Simulation summary

| Formula | Space group | System | Functional | Remark | Pressure coefficient of the transition level's height above the valence band (+1/0) [meV/GPa] | Pressure coefficient of the transition level's depth below the conduction band (+1/0) [meV/GPa] |
|---|---|---|---|---|---|---|
| rhombohedral LaAlO3 | R-3c | Ca on La's site next to interstitial H, in its lowest form at each charge | HSEsol | rough, as the host's stress is far from linear; not checked against measurements | -5 | -6 |